Crystal & System & Functional & Remark & Zn 1s BE shift (initial state only) vs. mean Zn BE of the defect-free film [eV] & Defect-induced initial-state shift in the Zn 1s binding energy of the same atom [eV] \\
\hline
amorphous InGaZnO4 & Zn atom (bonded to 4 O; 3.34 Å from the defect) at an O vacancy holding one H (charge +1; as H on metal; the missing O was bonded to 3 In and 1 Zn; nearest metals Zn at 1.8 Å, In at 2.2 Å, In at 2.3 Å, In at 2.5 Å and Zn at 3.0 Å) & r²SCAN & not checked against measurements; a learned potential made the glass; without the cell's charged background, about 0.2 eV higher per unit of positive charge; with the core hole its sign may differ & 0.52 & 0.03 \\
amorphous In-Zn oxide (In:Zn = 1:3) & Zn atom (bonded to 4 O; 3.81 Å from the defect) at an O vacancy holding two H (charge 0; as two H on metals; the missing O was bonded to 2 In and 2 Zn; nearest metals Zn at 1.9 Å, Zn at 2.3 Å, In at 2.4 Å, In at 2.6 Å and Zn at 2.7 Å) & r²SCAN & not checked against measurements; a learned potential made the glass; includes a lasting rearrangement of the glass; with the core hole its sign may differ & 0.31 & 0.08 \\